[r²SCAN+rVV10] Sn2Se3S (P-1), (10-1) surface, ending in 2 Se (out of Sn2Se3) over Sn2Se (out of Sn2Se3) and S, from the bulk band edges: EA = 5.94 eV
[CCSD(T) embedded in RPA+] AlN, diffusion of nitrogen-site carbon via nitrogen vacancies, q = +2 (remark: r2SCAN's value in the smaller cell, where this and the later corrections are taken, differs from the larger cell's by 0.22 eV; this method missed its lab check): (0 0 1) in-plane migration barrier = 3.40 eV